Simulation summary

crystal	system	method	remark	nuclear quadrupole coupling constant C_Q of ¹⁷O [MHz]
amorphous InGaZnO4 of low density (4.75 g/cm³)	O atom (bonded to 2 In and 1 Zn; 3.74 Å from the defect) at an O vacancy holding one H (charge -1; as H on metal; the missing O was bonded to 1 Ga and 3 Zn; nearest metals Ga at 1.7 Å, Zn at 1.8 Å, Zn at 2.1 Å, Ga at 3.7 Å and In at 3.7 Å)	HSE06 on r2SCAN geometries	such values missed their lab check; a learned potential made the glass; it may ionize in a larger cell; metals trap two of the electrons, and in HSE06 such forms are almost never as stable as charge +1	5.51